DFT results

| crystal | space group | case | method | remark | result |
|---|---|---|---|---|---|
| Ni3Cu intermetallic | C2/m, No. 12 | Pd_{Ni} defect (next to 4 Cu and 8 Ni), substituted fraction x = 1/27 | PBEsol | - | energy of substitution 0.13 eV |
| LuIr3B2 | P6/mmm | Sc substituting for Lu, 1 in 6 | r2SCAN-L | - | DOS within ~0.4 eV of EF 0.335 states/eV per atom |
| aluminum diboride | P6/mmm, No. 191 | Ir_{Al} defect, substituted fraction x = 1/24 | PBEsol | doubtful | energy of substitution 0.87 eV |
| CdMgSeTe (010) surface | Cc, No. 9 | d_slab = 13.2 Å | PET-MAD-S 1.6 (machine-learned potential) | - | surface energy 0.37 J m⁻² |
| Ge2SbSe3 | P-1, No. 2 | neutral Sb_{i} defect, 36-atom simulation cell | rVV10 | - | DOS within ~0.4 eV of EF 0.203 states/eV per atom |
| MnBa2As2O8 | P-1, No. 2 | - | PBEsol+U | - | largest local magnetic moment (spin contribution) 4.623 μB |
| TaCo2LaBa2O8 | P4/mmm, No. 123 | neutral V_{Ba} defect, 28-atom host supercell, chemical potentials taken from the elemental phases | PBEsol | - | E_f 5.37 eV |
| barium tin telluride BaSn2Te3 | C2/c, No. 15 | - | PBEsol | - | volume per atom 35.1 Å^3/atom |